Calculated properties

With r2SCAN+rVV10, we obtain for rhombohedral Sc2TeSe2 in R-3m, no. 166 a calculated least direct gap of 1.73 eV and a calculated band gap with spin-orbit coupling of 1.05 eV.
With HSE06, we obtain for tetragonal La3Si6N11 in P4bm, no. 100 a calculated least direct gap of 4.35 eV, a density of 4.89 g/cm³ and an energy above competing phases of -35 meV/atom.
With HSE06, we obtain for orthorhombic LaLi3As2 in Pmn21, no. 31 a calculated least direct gap of 1.59 eV and a calculated band gap with spin-orbit coupling of 1.50 eV.
Calculations on monoclinic AlZn4CuS6 in P21, no. 4 with HSE06 yield a calculated least direct gap of 3.08 eV, a density of 3.85 g/cm³ and an energy above competing phases of 5 meV/atom.